Simulation summary

crystal  system  theory  remark  force on the HfF<sub>4</sub> group directed back towards the surface at 286.74 fs [eV/Å]  force on the HfF<sub>4</sub> group directed back towards the surface at 398.74 fs [eV/Å]  force on the HfF<sub>4</sub> group directed back towards the surface at 436.27 fs [eV/Å]
fluorinated monoclinic HfO2(-111), with 18.3 F per nm², then modified (O replaced by 2 F: 2.3 per nm²)  recoil ejection of HfF4 from the surface, HfF<sub>4</sub> with its shared ligands kicked outward normal to the surface, its Hf bonded to 3 surface F atoms and its F atoms making 2 bonds to surface Hf, Hf 1.52 Å under the uppermost atom, 1.31 nm², 0 K, one run at 10.42 eV recoil  r²SCAN molecular dynamics  may be off, as the trajectory didn't conserve energy well  3.42  -0.53  -2.22